DFT results

FeTiSbO6 (P42nm) by G0W0@r2SCAN -> spin-conserving Eg^dir (G0W0/r²SCAN) 3.28 eV, CBM spin splitting (G0W0, r²SCAN starting point) 0.00 eV, G₀W₀(r²SCAN) bandgap 3.26 eV, spin splitting ΔE_VBM (G₀W₀/r²SCAN) 0.00 eV